First-principles data

formula & theory & favored charge state with the Fermi energy at the gap centre [e] \\
\hline
adatom of H on free-standing monolayer WS2 (2H) under 4% biaxial tension & r2SCAN+rVV10 & 1 \\
Pd_S defect in a free-standing 2H-MoS2 monolayer & r2SCAN+rVV10 & 0.00 \\